Calculated properties

Calculations on Ca1 Cu2 Pb2 Sc1 in P3̄m1 with MACE-MPA-0 (machine-learned potential) yield a bulk modulus B of 51 GPa.
With HSE, we obtain for S3 Te1 Zn4 in R3m (-4.5% strain applied along the [0001] axis) (remark: without LO-TO splitting) a highest optical phonon frequency at Γ of 350 1/cm.